{"formula": "Mg2Ga2O5", "sg": "Pbam", "xc": "r²SCAN", "V/N [A^3/atom]": 9.5}
{"formula": "Zr2Nb6Mn9Be2", "sg": "P-6m2", "xc": "r²SCAN", "V/N [A^3/atom]": 15.2}
{"formula": "Mg3IrO6", "sg": "R-3", "xc": "r²SCAN", "V/N [A^3/atom]": 10.4}
{"formula": "Ba2Ni2O5", "sg": "I41/amd", "xc": "a test of r2SCAN's magnetic order (no splitting calculated)", "remark": "not an altermagnet", "average altermagnetic spin splitting (HSE06) [eV]": 0.000}
{"formula": "HgZn3Se4", "sg": "I-42m", "case": "(102) surface", "xc": "r2SCAN+rVV10", "specific surface energy [J/m^2]": 0.47}
{"formula": "ScSbO4", "sg": "P2/c", "xc": "DD-r2SCANH with spin-orbit coupling", "difference between the lowest direct and fundamental band gaps (E_dir − Eg) in DD-r2SCANH [eV]": 0.04}
{"formula": "Be7B2C3", "sg": "R3m", "xc": "r²SCAN", "heat of formation [eV/atom]": -0.10}
{"formula": "Tl6IrO12", "sg": "R-3", "xc": "r²SCAN", "heat of formation [eV/atom]": -0.77}
{"formula": "CsCuPoTe2Se", "sg": "P212121", "xc": "r2SCAN+rVV10", "heat of formation [eV/atom]": -0.45}
{"formula": "GeTeS", "sg": "P21/c", "xc": "r2SCAN+rVV10", "ρ [g/cm3]": 4.35, "E_compound − E_competing phases [meV per atom]": 38, "cohesive energy [eV/atom]": 3.40, "expt.": "GeTeS (α): density = 5.1 g/cm³"}
{"formula": "Mg2CrAu", "sg": "Fm-3m", "xc": "r²SCAN", "V/N [A^3/atom]": 17.6}
{"formula": "(211)-oriented MnThN3 surface", "sg": "Pm-3m", "xc": "PBEsol", "remark": "perhaps lowered by a distortion", "specific surface energy [J/m^2]": 1.50}
{"formula": "lithium orthovanadate (Li3VO4)", "sg": "Pmn21", "case": "(010)-oriented surface", "xc": "r²SCAN", "ionization potential (IP) [eV]": 6.54}
{"formula": "MgCdSi", "sg": "P6/mmm", "xc": "r²SCAN", "V/N [A^3/atom]": 19.2}
{"formula": "ordered Sn0.8Si0.2", "sg": "P-3m1", "xc": "r²SCAN", "heat of formation [eV/atom]": 0.29}
{"formula": "CsNaLaTaO5", "sg": "P4/nmm", "xc": "r2SCANh", "computed direct gap Eg^dir [eV]": 5.14, "computed band gap with SOC [eV]": 5.08, "ρ [g/cm3]": 6.31, "E_compound − E_competing phases [meV per atom]": -26}
{"formula": "CoSnO4", "sg": "P2/m", "xc": "r2SCAN+U+rVV10", "ρ [g/cm3]": 6.07, "E_compound − E_competing phases [meV per atom]": 105}
{"formula": "Co7Ni", "sg": "Fm-3m", "xc": "r²SCAN", "ρ [g/cm3]": 9.09, "E_compound − E_competing phases [meV per atom]": 17, "cohesive energy [eV/atom]": 4.71, "electronic DOS g(EF) [per eV per atom]": 0.77}
{"formula": "BiIn3Te6", "sg": "P-1", "xc": "r2SCAN+rVV10", "net magnetic moment μ [Bohr magnetons per atom]": 0.00}
{"formula": "Y2Ti2Si3", "sg": "C2/c", "xc": "r²SCAN", "ρ [g/cm3]": 4.48, "E_compound − E_competing phases [meV per atom]": 91, "cohesive energy [eV/atom]": 5.27, "electronic DOS g(EF) [per eV per atom]": 0.65}
{"formula": "(110)-oriented LiHfPtAl surface", "sg": "F-43m", "xc": "r²SCAN", "workfunction [eV]": 3.23}
{"formula": "ZnNiCr4Te8", "sg": "F-43m", "xc": "r²SCAN", "computed VBM–CBM gap [eV]": 0.00}
{"formula": "Co4Ga", "sg": "R-3m", "xc": "r²SCAN", "heat of formation [eV/atom]": -0.06}
{"formula": "(111)-oriented Hf3VPd4Sn4 surface", "sg": "P-43m", "xc": "r²SCAN", "specific surface energy [J/m^2]": 1.63}
{"formula": "TiSi3", "sg": "Imma", "xc": "PET-MAD, harmonic, on a structure that the potential relaxed and DFT didn't", "lowest Γ-point optical phonon frequency from a machine-learned potential (negative if imaginary) [cm-1]": 12, "highest zone-centre mode wavenumber from an ML force field neglecting LO/TO splitting [cm-1]": 564, "phonon ω_min over cell-doubling q (ML potential, < 0 if imaginary) [cm-1]": 5, "most negative phonon frequency (MLIP, 0 if no imaginary modes) [cm-1]": 0, "maximum phonon frequency (machine-learning potential) [cm-1]": 564, "mean phonon frequency ⟨ω⟩ (MLIP) [cm-1]": 294}
{"formula": "Mn3InGaAs4", "sg": "P-42m", "xc": "r2SCAN+rVV10", "ρ [g/cm3]": 5.23, "E_compound − E_competing phases [meV per atom]": 119, "cohesive energy [eV/atom]": 3.44, "electronic DOS g(EF) [per eV per atom]": 0.07}
{"formula": "Li4Ba4TiB30", "sg": "P4/m", "xc": "r²SCAN", "net magnetic moment μ [Bohr magnetons per atom]": 0.00}
{"formula": "CuGa2RhS5", "sg": "Cm", "xc": "r2SCAN+rVV10", "ρ [g/cm3]": 4.54, "E_compound − E_competing phases [meV per atom]": 6, "cohesive energy [eV/atom]": 4.21}
{"formula": "CrAg", "sg": "C2/m", "xc": "r²SCAN", "highest magnetic moment on any atom [Bohr magnetons]": 3.24, "μ_0M_s [T]": 0.00, "Fermi-level spin polarization magnitude [%]": 0.00, "energy gain of the FM state over the most stable alternative spin configuration [meV per magnetic atom]": -618}
{"formula": "LiGa3GeBiSb", "sg": "P3m1", "xc": "r2SCAN+D4", "net magnetic moment μ [Bohr magnetons per atom]": 0.00}
{"formula": "(10-1)-oriented TcOsSb4 surface", "sg": "P2/m", "xc": "r²SCAN", "workfunction [eV]": 4.45}
{"formula": "YSi2N3", "sg": "Amm2", "xc": "r²SCAN", "net magnetic moment μ [Bohr magnetons per atom]": 0.00}